Simulation summary

Crystal	Space group	Method	Remark	Excess enthalpy over a mechanical mixture of Fm-3m Na6CdBr8 and Fm-3m Li6CdBr8 [meV per atom]
Na3Li3CdBr8	C2/m	r2SCAN+D3(BJ)	doubtful: it includes the strain energy of another functional's geometry	14.45